First-principles data

SrIrCoO₆ (P312, no. 149); r2SCAN meta-GGA; lowest Γ-point phonon frequency excluding acoustic modes (imaginary reported as negative): 113.1 cm-1
Pt₆Ni₅Si (Cmmm, no. 65); GGA-PBEsol; lowest Γ-point phonon frequency excluding acoustic modes (imaginary reported as negative): 67.63 cm-1
Ti₂GaC (R3̄m, no. 166); PET-MAD-S 1.6 (machine-learned potential); lowest Γ-point phonon frequency excluding acoustic modes (imaginary reported as negative): 136.3 cm-1
CuGeAsS (R3m, no. 160); GGA-PBEsol; lowest Γ-point phonon frequency excluding acoustic modes (imaginary reported as negative): 61.70 cm-1
Mo₃S₅Te (Cm, no. 8); rVV10; lowest Γ-point phonon frequency excluding acoustic modes (imaginary reported as negative): 97.04 cm-1
CdHgSSe (Pmn2₁, no. 31); Stillinger-Weber (force field); lowest Γ-point phonon frequency excluding acoustic modes (imaginary reported as negative): 61.48 cm-1
CaY₂O₂ (I4/mmm, no. 139); GGA-PBEsol; lowest Γ-point phonon frequency excluding acoustic modes (imaginary reported as negative): 64.93 cm-1
Ti₂NbAl₅ (I4/mmm, no. 139); GGA-PBEsol; lowest Γ-point phonon frequency excluding acoustic modes (imaginary reported as negative): 154.8 cm-1
V₂MnBr₆ (C2/m, no. 12); rVV10 (remark: not the ground state); lowest Γ-point phonon frequency excluding acoustic modes (imaginary reported as negative): 49.42 cm-1
LaYSeS (R3m, no. 160); PET-OMat-S (machine-learned potential); lowest Γ-point phonon frequency excluding acoustic modes (imaginary reported as negative): 113.3 cm-1
LaYFe₂CGe₂ (Cm, no. 8); GGA-PBEsol; lowest Γ-point phonon frequency excluding acoustic modes (imaginary reported as negative): 109.2 cm-1
Cr₈Rh (I4/mmm, no. 139); GGA-PBEsol; lowest Γ-point phonon frequency excluding acoustic modes (imaginary reported as negative): 133.8 cm-1
Mo₂IrCo (P4/mmm, no. 123); GGA-PBEsol; lowest Γ-point phonon frequency excluding acoustic modes (imaginary reported as negative): 121.9 cm-1
Ru₂Co₃Ni (P3m1, no. 156); PET-OMat-S (machine-learned potential); lowest Γ-point phonon frequency excluding acoustic modes (imaginary reported as negative): 79.75 cm-1
ZrAu2Al2 (P4/nmm); GGA-PBEsol; lowest Γ-point phonon frequency excluding acoustic modes (imaginary reported as negative): 45.49 cm-1
TiNbVIr (F4̄3m, no. 216); GGA-PBEsol; lowest Γ-point phonon frequency excluding acoustic modes (imaginary reported as negative): 183.2 cm-1
IrPtNi3Al5 (P4mm); SevenNet-0 (machine-learned potential); lowest Γ-point phonon frequency excluding acoustic modes (imaginary reported as negative): -26.22 cm-1
LaYAgZn (P4mm, no. 99); PET-MAD-S 1.6 (machine-learned potential); lowest Γ-point phonon frequency excluding acoustic modes (imaginary reported as negative): 71.17 cm-1
La₃Al₃Si (Imm2, no. 44); PET-MAD-S 1.6 (machine-learned potential); lowest Γ-point phonon frequency excluding acoustic modes (imaginary reported as negative): 59.36 cm-1
Au₃Ag₅ (I4̄m2, no. 119); SevenNet-0 (machine-learned potential); lowest Γ-point phonon frequency excluding acoustic modes (imaginary reported as negative): 47.38 cm-1
Ge2SbTe4 (C2/m); GGA-PBEsol; lowest Γ-point phonon frequency excluding acoustic modes (imaginary reported as negative): 42.18 cm-1
NbMo₄ (I4/m, no. 87); GGA-PBEsol; lowest Γ-point phonon frequency excluding acoustic modes (imaginary reported as negative): 170.6 cm-1
Rh₃Ni (Pm3̄m, no. 221); PET-OMat-S (machine-learned potential); lowest Γ-point phonon frequency excluding acoustic modes (imaginary reported as negative): 149.8 cm-1
Sc₄PtAu₂Zn (R3̄m, no. 166); PET-OMat-S (machine-learned potential); lowest Γ-point phonon frequency excluding acoustic modes (imaginary reported as negative): 28.29 cm-1